Calculated properties

ordered In$_{0.125}$Al$_{0.875}$N in Cm, Se$_{N}$, an ordered alloy, on the 2a site with 4 Al neighbours at a mean 1.94 Å
functional: DFT-r2SCAN
distance from the Se atom to its nearest neighbour, Al (charge +1): 2.31 Å
displacement of the Se atom from the lattice site (charge +1): 0.10 Å